{"compound": "La2PtZnSi2", "space_group": "P-6m2", "method": "WC", "density of states within about 0.2 eV of the Fermi energy [states/eV per atom]": 0.801}
{"compound": "cubic GdPd2In", "space_group": "Fm-3m", "system": "+1% equibiaxial strain in (001)", "method": "DFT-PBEsol", "density of states within about 0.2 eV of the Fermi energy [states/eV per atom]": 0.567, "avg. Fermi velocity vF [10⁵ m/s]": 6.139, "electron spin polarization in an energy window around EF [%]": -1.78, "maximum site-projected spin moment [Bohr magnetons]": 6.998, "ΔE vs. the undeformed cell [meV atom⁻¹]": 1.248, "avg. in-plane stress (+ = tension) [GPa]": 1.099}
{"compound": "orthorhombic Hf2V2N3", "space_group": "Imm2", "method": "DFT-PBEsol", "density of states within about 0.2 eV of the Fermi energy [states/eV per atom]": 0.545, "Hill-averaged shear modulus GH [GPa]": 129.7, "E_Hill [GPa]": 330.9, "Poisson's ratio (Hill)": 0.276, "polycrystalline longitudinal elastic wave velocity vl [km s⁻¹]": 6.308, "transverse sound velocity vt of the polycrystalline aggregate [km s⁻¹]": 3.511}
{"compound": "tetragonal CaAlSi", "space_group": "I41md", "method": "DFT-r2SCAN", "density of states within about 0.2 eV of the Fermi energy [states/eV per atom]": 0.336, "orientationally averaged unscreened plasma frequency [eV]": 3.965, "basal-plane Drude plasma energy ħω_p [eV]": 4.158, "c-axis Drude plasma frequency [eV]": 3.546, "bulk resistivity × MFP, directional mean [10⁻¹⁶ Ω m²]": 19.72, "ρ0λ within the basal plane [10⁻¹⁶ Ω m²]": 18.43}
{"compound": "HRhTe2", "space_group": "Pmn21", "method": "rVV10", "density of states within about 0.2 eV of the Fermi energy [states/eV per atom]": 0.346, "Hill-averaged shear modulus GH [GPa]": 17.93, "E_Hill [GPa]": 44.84, "Poisson's ratio (Hill)": 0.251}
{"compound": "hexagonal Zr6GaZn", "space_group": "P-6m2", "method": "DFT-PBEsol", "density of states within about 0.2 eV of the Fermi energy [states/eV per atom]": 1.040, "Hill-averaged shear modulus GH [GPa]": 40.37, "E_Hill [GPa]": 107.4, "elastic stiffness c11 [GPa]": 153.4, "elastic stiffness c12 [GPa]": 91.91, "elastic stiffness c13 [GPa]": 71.10}
{"compound": "Ta2Mo2GeSi", "space_group": "P4mm", "method": "HSEsol", "density of states within about 0.2 eV of the Fermi energy [states/eV per atom]": 0.588}
{"compound": "rhombohedral ordered In1.5Ga0.5Te3", "space_group": "R3", "method": "rSCAN", "density of states within about 0.2 eV of the Fermi energy [states/eV per atom]": 0.140}